amorphous InGaO_x (In/Ga = 3/1), In atom (with a share of the trapped electrons; neighbours O at 2.08, 2.18 and 2.24 Å; nearest metal In at 2.97 Å; 1.56 Å from the defect) at an O vacancy (charge 0; the missing O was bonded to 3 In; nearest metals In at 1.6 Å, In at 2.2 Å, In at 2.6 Å, In at 2.8 Å and Ga at 3.0 Å)
functional: r²SCAN
remark: not checked against measurements; a learned potential made the glass; with the core hole its sign may differ
ΔEB(In 1s, initial state) with respect to the pristine-film In average: 0.53 eV
initial-state indium 1s core-electron binding energy minus that of the same atom without the defect: 0.16 eV

amorphous InZnO_x (In/Zn = 5/1), In atom (neighbours O at 2.14, 2.15, 2.16 and 2.26 Å; H at 1.79 Å; nearest metal Zn at 3.04 Å; 1.79 Å from the defect) at an O vacancy holding one H (charge +1; as H on metal; the missing O was bonded to 4 In; nearest metals In at 2.0 Å, In at 2.4 Å, In at 2.4 Å, In at 2.9 Å and In at 3.4 Å)
functional: r²SCAN
remark: not checked against measurements; a learned potential made the glass; without the cell's charged background, about 0.2 eV higher per unit of positive charge; with the core hole its sign may differ
ΔEB(In 1s, initial state) with respect to the pristine-film In average: 0.38 eV
initial-state indium 1s core-electron binding energy minus that of the same atom without the defect: 0.40 eV

amorphous InGaO_x (In/Ga = 1/1), In atom (bonded to 5 O; 2.80 Å from the defect) at interstitial H (charge +1; as a hydroxyl; nearest metals In at 2.7 Å, In at 2.7 Å, In at 2.8 Å, Ga at 3.0 Å and Ga at 3.4 Å)
functional: r²SCAN
remark: not checked against measurements; a learned potential made the glass; without the cell's charged background, about 0.2 eV higher per unit of positive charge; with the core hole its sign may differ
ΔEB(In 1s, initial state) with respect to the pristine-film In average: 0.27 eV
initial-state indium 1s core-electron binding energy minus that of the same atom without the defect: 0.36 eV

a-In–Ga–Zn–O with cation ratio In:Ga:Zn = 3:2:1, In atom (with a share of the trapped electrons; neighbours O at 2.12, 2.21, 2.22 and 2.34 Å; H at 2.11 Å; nearest metal Ga at 2.53 Å; 1.82 Å from the defect) at an O vacancy holding one H (charge -1; as H on metal; the missing O was bonded to 2 In and 1 Ga; nearest metals Ga at 1.7 Å, In at 1.8 Å, In at 2.2 Å, Ga at 3.1 Å and Ga at 3.4 Å)
functional: r²SCAN
remark: not checked against measurements; a learned potential made the glass; it may ionize in a larger cell; metals trap two of the electrons, and in HSE06 such forms are almost never as stable as charge +1; without the cell's charged background, about 0.2 eV higher per unit of positive charge; with the core hole its sign may differ
ΔEB(In 1s, initial state) with respect to the pristine-film In average: 0.04 eV
initial-state indium 1s core-electron binding energy minus that of the same atom without the defect: 0.32 eV

amorphous In-Zn oxide (In:Zn = 1:2), In atom (bonded to 4 O; 3.68 Å from the defect) at an O vacancy holding one H (charge +1; as H on metal; the missing O was bonded to 1 In and 3 Zn; nearest metals Zn at 1.7 Å, In at 1.9 Å, Zn at 2.2 Å, Zn at 2.7 Å and In at 3.3 Å)
functional: r²SCAN
remark: not checked against measurements; a learned potential made the glass; without the cell's charged background, about 0.2 eV higher per unit of positive charge; with the core hole its sign may differ
ΔEB(In 1s, initial state) with respect to the pristine-film In average: 0.23 eV
initial-state indium 1s core-electron binding energy minus that of the same atom without the defect: 0.08 eV

a-In–Ga–Zn–O with cation ratio In:Ga:Zn = 2:1:1, In atom (bonded to 4 O and 1 H; to 5 O without the defect; 1.86 Å from the defect) at an O vacancy holding two H (charge 0; as two H on metals; the missing O was bonded to 1 In, 2 Ga and 1 Zn; nearest metals Ga at 1.7 Å, Zn at 1.8 Å, In at 2.2 Å, Ga at 3.1 Å and In at 3.7 Å)
functional: r²SCAN
remark: not checked against measurements; a learned potential made the glass; with the core hole its sign may differ
ΔEB(In 1s, initial state) with respect to the pristine-film In average: 0.04 eV
initial-state indium 1s core-electron binding energy minus that of the same atom without the defect: -0.17 eV

a-In–Ga–Zn–O with cation ratio In:Ga:Zn = 1:2:1, In atom (bonded to 5 O; 3.93 Å from the defect) at interstitial H (charge +1; as a hydroxyl; nearest metals Ga at 2.5 Å, Ga at 2.5 Å, Zn at 2.9 Å, In at 3.0 Å and In at 3.9 Å)
functional: r²SCAN
remark: not checked against measurements; a learned potential made the glass; without the cell's charged background, about 0.2 eV higher per unit of positive charge; with the core hole its sign may differ
ΔEB(In 1s, initial state) with respect to the pristine-film In average: 0.23 eV
initial-state indium 1s core-electron binding energy minus that of the same atom without the defect: -0.02 eV

a-In–Ga–Zn–O with cation ratio In:Ga:Zn = 10:1:1, In atom (bonded to 6 O; 3.56 Å from the defect) at interstitial H (charge -1; as H on metal; nearest metals In at 1.8 Å, Zn at 2.7 Å, In at 2.9 Å, In at 3.3 Å and Ga at 3.3 Å)
functional: r²SCAN
remark: not checked against measurements; a learned potential made the glass; the structure isn't a minimum in HSE06; usually not the lowest form at this charge; without the cell's charged background, about 0.2 eV higher per unit of positive charge; with the core hole its sign may differ
ΔEB(In 1s, initial state) with respect to the pristine-film In average: 0.01 eV
initial-state indium 1s core-electron binding energy minus that of the same atom without the defect: -0.02 eV